Simulation summary

Within RPBE, diffusion of the interstitial N along the coincidence interface of RhAl(110) with O-terminated α-quartz SiO2(0001) (periodic interface cell with 10:6 surface cells, 0° between the lattices, SiO₂ strain 0.9% × -1.1%) (remark: the same calculation in r2SCAN missed its lab check; an idealized interface; metastable, as the host can rebuild around the defect) is found to have an energy of the defect at the boundary minus that of the same defect in bulk RhAl of -2.93 eV.